First-principles data

ScClIBr (C2, No. 5); vdW-DF3-opt1; E<sub>form</sub> -2.01 eV/atom